Simulation summary

Hf₄CN₃ (Pm3̄m), +1% biaxial strain in the (001) plane
functional: PET-MAD-S 1.6 (machine-learned potential)
strain energy: 4.302 meV per atom
average in-plane stress (σ_xx + σ_yy)/2 (tensile > 0): 5.614 GPa

In4Te2SeS (P3m1), -1% biaxial strain in the (0001) plane
functional: CHGNet 0.3.0+D3(BJ) (machine-learned potential)
remark: doubtful: it relaxed to a cell whose proportions differ from the given one's by over 8%
strain energy: 0.501 meV per atom
average in-plane stress (σ_xx + σ_yy)/2 (tensile > 0): -0.263 GPa

FeAl₂F₉ (P3̄m1), +2% biaxial strain in the (0001) plane
functional: GGA-PBE
remark: doubtful
strain energy: 4.620 meV per atom

LiCuMn₂O₄ (P1̄), -3.6% biaxial strain in the (001) plane, other dimensions held
functional: PET-OMat-S (machine-learned potential)
strain energy: 23.89 meV per atom
average in-plane stress (σ_xx + σ_yy)/2 (tensile > 0): -9.485 GPa